Calculations on the θ-CuAl2 grain boundary (asymmetric, 43°, planes (-5 -3 4)/(0 -1 3)) with r2SCAN + Landauer transport (remark: this method missed its lab check on pure metals' clean boundaries) yield a specific resistance of 0.851 fΩ m², a mean electron reflection probability (incident from the (-5 -3 4) grain) of 43.4 %, a mean electron reflection probability (incident from the (0 -1 3) grain) of 49.2 % and a Landauer conductance per area of 0.5445 ×10¹⁵ S/m².

With r2SCAN+rVV10//rev-vdW-DF2, we obtain for Cl-adatom-covered C49-TiSi2(021) (Si-terminated, axes a < c < b) (periodic surface cell of 1.36 square nanometres) (remark: not checked against measurements; the surface itself rearranges; at best metastable in rev-vdW-DF2; may be far too high, as forms that rebuild the surface were set aside) a mean formation energy per adsorbate (11.1 per nm², against Cl2(g)) of -2.06 eV.

With r2SCAN+rVV10, we obtain for titanium-doped tetragonal-phase Hf0.5Zr0.5O2 (P42/nmc), doping level 6.25% of cation sites (in-plane cell vectors of the polar phase's (111) plane scaled by 0% biaxial strain, own orientation of lowest energy, one special quasi-random Hf15Zr15Ti2O64 cell) (remark: not checked against measurements) a shortest edge of the pseudocubic cell of 5.068 Å, a middle edge of the pseudocubic cell of 5.073 Å and a longest edge of the pseudocubic cell of 5.202 Å.

Calculations on gas-phase IrF2Cl2 fragmenting into IrFCl2 and atomic fluorine with ωB97M-V//ωB97X-D3(BJ) (remark: not checked against measurements) yield a bond dissociation energy at 0 K of 3.25 eV.

With DFT-r2SCAN, we obtain for an oxygen interstitial (O_i) in cubic Ta (elemental tantalum) (space group Im-3m) a relaxation volume (216-site supercell) of 6.9 Å³, a distance from the defect atom to the nearest Ta atom of 2.03 Å and a Bader charge of the O defect atom of -1.43 e.

Calculations on CH2CHI/Ir(111) with RPBE//rev-vdW-DF2 (remark: the same calculation in rev-vdW-DF2 missed its lab check on binding energies; some starts fell apart, so it may be short-lived) yield a harmonic free energy of adsorption at 10 Pa (200 °C) of 0.70 eV, a harmonic free energy of adsorption at 10 Pa (300 °C) of 0.98 eV and a harmonic free energy of adsorption at 10 Pa (400 °C) of 1.26 eV.

With HSE06 on r2SCAN+rVV10 geometries, we obtain for 3R-stacked bilayer WS2 (AbA BcB) (stacking notation starts at the bottom, capitals mark anions) (remark: not checked against measurements) a valence band maximum relative to the vacuum above (at Γ) of -5.764 eV, a share of the valence band maximum on layer 1 from the bottom of 47 %, a share of the valence band maximum on layer 2 from the bottom of 53 %, a conduction band minimum relative to the vacuum above (at K) of -3.852 eV, a share of the conduction band minimum on layer 1 from the bottom of 100 % and a share of the conduction band minimum on layer 2 from the bottom of 0.00 %.

Calculations on the reaction HfCp(NMe2)3 → C11H22HfN3* + H* (by C-H scission; HfCp(NMe2)3 = (cyclopentadienyl)tris(dimethylamido)hafnium) at a full inhibitor layer of butanoic acid (bound by nPrCOOH → C4H7O2* + ½ H2; 6.3 per nm²) on clean Ru(0001) surface (10 Pa gas pressure, 1.57 nm² cell) with transition-state theory on optB88-vdW//r2SCAN+rVV10 (remark: not checked against measurements; a surface atom is drawn up, over an unknown barrier; from a constrained structure, not a true saddle; the final products' energy is unknown; with estimated vibrations) yield a log10 of the net rate per site in s⁻¹, ignoring competing reactions (150 °C) of -91.5, a log10 of the net rate per site in s⁻¹, ignoring competing reactions (250 °C) of -75.3 and a log10 of the net rate per site in s⁻¹, ignoring competing reactions (350 °C) of -64.3.

Calculations on an O vacancy (charge +1; the missing O was bonded to 3 In; nearest metals In at 1.9 Å, In at 2.1 Å, In at 2.7 Å, Zn at 3.0 Å and Zn at 3.3 Å) in amorphous oxide of In and Zn in the atomic ratio 1:1 with HSE06 on r2SCAN geometries (remark: not checked against measurements; a learned potential made the glass; this form is never the stable one in HSE06) yield a standard deviation of the whole ESR pattern from In, Ga and H hyperfine splittings of 262.8 mT, a standard deviation of the whole ESR pattern from In, Ga and H hyperfine splittings (without the nucleus that adds most) of 140.6 mT and a participation ratio of the spin (as a share of a cell of about 160 atoms) of 0.054.

With ωB97M-V//ωB97X-D3(BJ), we obtain for gaseous MnO⁺ (cation of: manganese monoxide) (remark: spin-contaminated) a ground-state spin multiplicity of 5.

With r2SCAN+rVV10, we obtain for tetrakis(dimethylamido)hafnium adsorbed on a full inhibitor layer of bis(dimethylamino)dimethylsilane (bound by SiMe2(NMe2)2 + H* → SiC4H12N* + C2H7N; 1.8 per nm²), less one molecule per cell, on amorphous Al2O3 with 7.2 OH/nm² (1.11 nm² periodic slab model) (remark: crowded by its periodic images; one patch of a glass that a learned potential made; the slab has a lower form) a shortest distance from the molecule's N to the surface's H of 2.09 Å, a shortest distance from the molecule's Hf to the surface's O of 2.33 Å, a height of the precursor's Hf above the undisturbed layer's top heavy atom of -0.2 Å and a net Bader charge of the adsorbed molecule of 0.01 e.

Calculations on SiClI3 adsorbed on the Si-terminated (112) surface of tetragonal MoSi2 with rev-vdW-DF2 (remark: this method missed its lab check on binding energies; an adsorbate has partly split) yield a harmonic free energy of adsorption at 10 Pa (200 °C) of -0.71 eV, a harmonic free energy of adsorption at 10 Pa (300 °C) of -0.46 eV and a harmonic free energy of adsorption at 10 Pa (400 °C) of -0.22 eV.

Calculations on a substitutional tungsten dopant (WGe) in diamond-cubic germanium (lowest-energy configuration for each charge state) with DFT-r2SCAN (remark: the spin is unsure; one charge would lose its carrier to a band) yield a transition level above valence band (0/-1) of 0.53 eV, a pressure coefficient of the transition level's height above the valence band (0/-1) of -4 meV/GPa and a pressure coefficient of the transition level's depth below the conduction band (0/-1) of 51 meV/GPa.

With DFT-r2SCAN, we obtain for a metal with a share of the trapped electrons at an O vacancy holding one H (charge -1; with two electrons trapped on metals) in InGaZnO4 in a low-density amorphous state at 5.53 g/cm³ (remark: such values missed their lab check, which had only other elements; a learned potential made the glass; some sites may ionize in a larger cell; some sites aren't minima in HSE06; some sites include a lasting rearrangement of the glass; most sites are probably less stable than at charge +1) a size of the quadrupole coupling C_Q of ¹¹⁵In (mean over 26 sites where that is In) of 334 MHz, a size of the quadrupole coupling C_Q of ¹¹⁵In (lowest of 26 sites where that is In) of 162 MHz, a size of the quadrupole coupling C_Q of ¹¹⁵In (highest of 26 sites where that is In) of 567 MHz, a scatter (1σ) of the size of the quadrupole coupling C_Q of ¹¹⁵In (over 26 sites where that is In) of 115 MHz, a size of the quadrupole coupling C_Q of ¹¹⁵In (mean over the 10 sites where it's bonded to 3 O) of 367 MHz and a size of the quadrupole coupling C_Q of ¹¹⁵In (mean over the 11 sites where it's bonded to 4 O) of 276 MHz.

With HSE06-D3(BJ)//r2SCAN+rVV10, we obtain for the reaction GeH2(g) → GeH2* (addition to dangling bonds; the Ge atom bridges the two sites) at neighbouring atoms of two dimers in one row (bare Si and bare Si) on clean Si(001)-2×1 (2.36 nm² cell) (remark: r2SCAN+rVV10 missed its lab check on barriers; a barrierless path may exist; a lower path may exist; a state with two lone dangling bonds may have a lower, spin-polarized form) an activation barrier (from the adsorbed state) of 0.99 eV, a transition-state energy (relative to the separated reactants) of -2.04 eV and a reverse barrier of 0.98 eV.

With r2SCAN+rVV10, we obtain for an isolated slab with 6 metal-atom layers built from bulk ferroelectric Pca21 ZrO2 in the (001) orientation (polar along c, added F⁻/H⁺ ion pairs at 1 per 27 Å² cell, anion on the positive face and cation on the negative) (remark: not checked against measurements) an effective coordination number in cation layer 1 (counted from the polarization's positive face) of 5.4, an effective coordination number in cation layer 2 (counted from the polarization's positive face) of 6.9, an effective coordination number in cation layer 3 (counted from the polarization's positive face) of 6.8, an effective coordination number in cation layer 4 (counted from the polarization's positive face) of 6.8, an effective coordination number in cation layer 5 (counted from the polarization's positive face) of 6.6 and an effective coordination number in cation layer 6 (counted from the polarization's positive face) of 5.7.